Calculated properties

amorphous indium hafnium oxide (In:Hf = 5:1 in atomic ratio) with interstitial hydrogen, average over sites by r2SCAN (remark: a learned potential made the glass; probably too shallow; leaves out levels buried in the valence band, so may be too shallow) -> filled Kohn-Sham level of H relative to the conduction band minimum, charge -1 -1.24 eV